- fergusonite lanthanum orthoniobate: r2SCAN ΔEf -3.44 eV/atom